AgGa3Al3 (P-1, triclinic)
functional: DFT (r2SCAN)
mean Bader effective charge QB of Ag: -0.74 e
mean Bader effective charge QB of Ga: -0.32 e
mean Bader effective charge QB of Al: 0.57 e